{"formula": "MnCoPd3Ni3", "sg": "P-4m2", "xc": "PBEsol", "DOS within ~0.2 eV of EF [states/eV per atom]": 1.081, "spin polarization around the Fermi energy [%]": -67.84, "largest on-site spin moment [μ_B]": 3.578}
{"formula": "W6RhPt", "sg": "P4/mmm", "case": "+2% equibiaxial strain in (001)", "xc": "LAK", "calculated energy band gap [eV]": 0.00}
{"formula": "Ga2AlAs3", "sg": "Imm2", "case": "+0.8% biaxial strain in the (001) plane", "xc": "PBE+D3(BJ)", "cell volume per atom [Å³ per atom]": 23.3}
{"formula": "Sn5Si3", "sg": "P-43m", "xc": "PBE", "VRH shear modulus G [GPa]": 29.63, "aggregate Young's modulus Y (VRH) [GPa]": 73.79, "elastic stiffness coefficient c11 [GPa]": 77.88, "elastic stiffness coefficient c12 [GPa]": 33.49, "elastic stiffness coefficient c44 [GPa]": 35.95, "Voigt-Reuss-Hill Poisson ratio ν_VRH": 0.245}